Calculated properties

## Cd3ZnSe4 (space group Pm)
DFT (LDA) results
remark: doubtful: it includes the strain energy of another functional's geometry
formation enthalpy: -0.5 eV atom⁻¹

## Ca₂CdZn₂O₅ (space group R3m)
DFT-PBE results
formation enthalpy: -1.8 eV atom⁻¹

## V₆PtSi (space group Pm-3)
DFT-PBE results
formation enthalpy: -0.4 eV atom⁻¹

## Cs₂AgGaCl₆ (space group P4/mmm)
SevenNet-0 (machine-learned potential) results
formation enthalpy: -1.4 eV atom⁻¹

## Cd₆S₂Se₃Te (space group P31m)
DFT-PBEsol results
formation enthalpy: -0.5 eV atom⁻¹

## CdZnTe₂ (space group R3m)
AM05 results
formation enthalpy: -0.3 eV atom⁻¹

## CoCuAg2 (space group P4/mmm)
SevenNet-l3i5 (machine-learned potential) results
formation enthalpy: 0.3 eV atom⁻¹

## Ga3Al4As7 (space group R3m), R3m order with 43% unlike pairs
PET-OMAD-S+D3(BJ) (machine-learned potential) results
formation enthalpy: -0.3 eV atom⁻¹

## V2S2SeTe (space group P3m1)
DFT-PBE results
remark: doubtful: it includes the strain energy of another functional's geometry
formation enthalpy: -0.6 eV atom⁻¹

## Sc₇InN₈ (space group Cmmm)
PET-OMAD-S (machine-learned potential) results
formation enthalpy: -1.8 eV atom⁻¹

## NiCoAl₂ (space group P4/mmm)
SevenNet-0 (machine-learned potential) results
formation enthalpy: -0.7 eV atom⁻¹

## SrAl₂HfO₆ (space group I-42m)
DFT (r2SCAN) results
formation enthalpy: -3.4 eV atom⁻¹

## Hf₃Ti₅N₈ (space group Pmmm)
BLYP results
remark: doubtful: it includes the strain energy of another functional's geometry
formation enthalpy: -1.6 eV atom⁻¹

## NbVN₂ (space group P-6)
PET-OMAD-S (machine-learned potential) results
formation enthalpy: -1.3 eV atom⁻¹

## Pt₃SSe₅ (space group P3m1)
PBE+D3(BJ) results
formation enthalpy: -0.4 eV atom⁻¹

## SnSi₁₁ (space group R3)
PET-OMat-S (machine-learned potential) results
formation enthalpy: 0.1 eV atom⁻¹

## BSbO₄ (space group P6₄22)
MACE-MPA-0 (machine-learned potential) results
formation enthalpy: -1.7 eV atom⁻¹

## LaTiFe₄Si₄ (space group C2/m)
DFT-PBE results
formation enthalpy: -0.5 eV atom⁻¹

## PtNiGe (space group P6₃/mmc)
DFT-PBE results
formation enthalpy: -0.2 eV atom⁻¹

## In₂ClI (space group Amm2)
DFT (r2SCAN) results
remark: doubtful: it includes the strain energy of another functional's geometry
formation enthalpy: -0.8 eV atom⁻¹

## MgCoO₂ (space group R-3m)
DFT-PBE results
remark: doubtful: it includes the strain energy of another functional's geometry
formation enthalpy: -1.7 eV atom⁻¹

## In₃NPAs (space group Imm2)
PET-OMAD-S (machine-learned potential) results
formation enthalpy: 0.0 eV atom⁻¹

## PbGeSi (space group Imma)
PET-OMat-S (machine-learned potential) results
formation enthalpy: 0.3 eV atom⁻¹

## Co₅Ag₂Cu (space group P3m1)
DFT (r2SCAN) results
remark: doubtful: it includes the strain energy of another functional's geometry
formation enthalpy: 0.3 eV atom⁻¹